{"compound": "the gas-phase dissociative ionization e⁻ + Mo(NMe2)4 → Mo(NMe2)3 + NMe2⁺ (rearranged) + 2 e⁻", "method": "PBE0-D3(BJ)//ωB97X-D3(BJ)", "remark": "not checked against measurements", "thermochemical threshold energy at 0 K [eV]": 8.66}
{"compound": "ligand loss from adsorbed Al(N(CH3)2)3Cl to adsorbed Al(N(CH3)2)2Cl plus adsorbed N(CH3)2 on D0₂₃ ZrAl3(110) with Al termination", "method": "rev-vdW-DF2", "Al-N distance in the transition state (breaking bond) [Å]": 2.74, "magnitude of the transition state's imaginary frequency (rigid slab) [cm-1]": 85, "net Bader charge on the adsorbate in the transition state [e]": -1.64, "zero-point correction to the forward barrier [eV]": -0.05}
{"compound": "pristine GaAs(110)", "system": "etch step *GaCl + HCl(g) → *GaCl-Cl + H (on 1 As), where Cl is shared with Ga (HCl splitting its H-Cl bond; once the site has reacted with 1 HCl), cell area 1.35 nm²", "method": "HSE06-D3(BJ)//r2SCAN+rVV10", "remark": "its k-points omit Γ, so the gap may be too wide", "theoretical gap of the thin slab with its surface states (before the step) [eV]": 2.06, "highest occupied level of the slab (before the step, relative to vacuum) [eV]": -5.94, "lowest unoccupied level of the slab (before the step, relative to vacuum) [eV]": -3.88, "theoretical gap of the thin slab with its surface states (with the products adsorbed) [eV]": 2.03}
{"compound": "cubic Ge", "space_group": "Fd-3m", "system": "Ag dopant at an Ge lattice site, 1/2⟨110⟩{001} Lomer edge dislocation,, Burgers vector 1/2⟨110⟩, line along ⟨110⟩, glide plane (001), core structure: 5/7 ring, one defect per 16.1 Å of line", "method": "HSE06 on r2SCAN geometries", "remark": "not checked against measurements; an electronic state is unsure; the crystal between the cell's cores is strongly sheared", "most stable charge state (at the core, Fermi level 12% of the way up the gap) [e]": -1, "most stable charge state (in the bulk, Fermi level 12% of the way up the gap) [e]": 1, "transition level above the bulk valence band (+1/0, in the bulk) [eV]": 0.10, "transition level above the bulk valence band (0/-1, in the bulk) [eV]": 0.21, "transition level above the bulk valence band (-1/-2, in the bulk) [eV]": 0.53, "transition level above the bulk valence band (-2/-3, in the bulk) [eV]": 0.71}
{"compound": "orthorhombic Hf0.5Zr0.5O2 sandwiched between two TiN(111) electrodes", "system": "Zr atom (bonded to 1 H at 2.05 Å and 6 O at 2.13 to 2.40 Å; bonded to the added H; 2.5 Å into the orthorhombic Hf0.5Zr0.5O2 from the electrode's outer plane that the polarization points towards) at interstitial H (1.8 Å into the orthorhombic Hf0.5Zr0.5O2 from the electrode's outer plane that the polarization points towards) in a stack", "method": "PBEsol ΔSCF on r2SCAN geometries", "remark": "atoms' shifts narrowly missed their lab check; one small model of the interface; the stack's own moments are left out; without the defect, a final state screened by an electron from the metal, up to 1 eV under the poorly screened one; a final state screened by an electron from the metal, up to 1 eV under the poorly screened one", "core-level Zr 3d binding-energy shift (relative to the same atom without the defect) [eV]": 0.31, "initial-state part of the Zr 3d shift (relative to the same atom without the defect) [eV]": 0.22, "final-state (screening) part of the Zr 3d shift (relative to the same atom without the defect) [eV]": 0.09}
{"compound": "HfO2", "space_group": "Pca21", "system": "C on O's site next to Sr on Hf's site, charge -2, at a 4-fold site of O, C1 symmetry", "method": "RPBE at r2SCAN's lattice", "bond length C-O (at the defect) [Å]": 1.597}
{"compound": "rutile TiO2", "space_group": "P4_2/mnm", "system": "Cr dopant on a Ti site, charge 0, spin 1, about C2 symmetry, nucleus: O with 2 Ti at 1.90 to 2.01 Å and 1 Cr at 1.93 Å, 1.93 Å from the atom with the most spin, mean of 2 alike", "method": "DD-PBE0 on HSE06 geometries", "isotropic ¹⁷O hyperfine coupling a [MHz]": 1.94, "axial ¹⁷O hyperfine coupling b (A∥ = a + 2b) [MHz]": -2.06, "quadrupole coupling eQVzz/h of ¹⁷O [MHz]": -2.62, "net spin on the atom (in its Voronoi cell) [electrons]": 0.009}
{"compound": "AlH2I* → AlHI* + H* on Al/Cu-terminated θ-CuAl2(101)", "method": "harmonic transition-state theory on rev-vdW-DF2", "remark": "this method missed its lab check on barriers", "log10 of the forward rate constant in s⁻¹ (200 °C)": 11.5, "log10 of the forward rate constant in s⁻¹ (300 °C)": 11.8, "log10 of the forward rate constant in s⁻¹ (400 °C)": 11.9, "log10 of the backward rate constant in s⁻¹ (300 °C, per site at unit coverages)": 9.9, "log10 of the reaction probability per collision from the gas (300 °C)": 0.0}
{"compound": "the reaction RuCp2(g) + 1/2 [Al(N(CH3)2)3]2(g) → RuAl(s) + 2 CpH(g) + 3 CH3NCH2(g) + 1/2 H2(g)", "method": "r2SCAN+rVV10//rev-vdW-DF2", "remark": "this method missed its lab check, putting depositions too far uphill", "reaction free energy with each gas at 1 bar (300 °C) [eV]": 0.18}
{"compound": "reaction IrO(Cp)* → IrO* + (Cp)* on Ir(111)", "method": "harmonic transition-state theory on r2SCAN+rVV10//rev-vdW-DF2", "remark": "the same calculation in rev-vdW-DF2 missed its lab check on barriers; an adsorbate's ring lies on the surface, and has nearly left its metal", "log10 of the forward rate constant in s⁻¹ (200 °C)": 7.5, "log10 of the forward rate constant in s⁻¹ (300 °C)": 8.4, "log10 of the forward rate constant in s⁻¹ (400 °C)": 9.1}
{"compound": "Al on Hf's site near the interface of monoclinic HfO2(001) on amorphous SiO2", "system": "0.6 Å into the monoclinic HfO2 from interface 2, at a site bonded to 7 O, Fermi level at the VBM of monoclinic HfO2, against fcc Al and hcp Hf", "method": "HSE06", "remark": "one site in one model; a hybrid's energy for a metal is a doubtful reference; not checked against measurements", "formation energy (charge +1) [eV]": 3.70, "formation energy (charge 0) [eV]": 4.72, "formation energy (charge -1) [eV]": 5.79}
{"compound": "Al:ZrO2 in the antipolar Pbca phase, 12.5 cation% Al, with compensating V_O on 3.12% of O sites", "system": "in-plane cell vectors of the polar phase's (111) plane scaled by 0% biaxial strain, own orientation of lowest energy, one special quasi-random Zr28Al4O62 cell", "method": "r2SCAN+rVV10", "volume per cation site [Å³]": 32.93, "mean in-plane stress (positive if tensile) [GPa]": 0.2}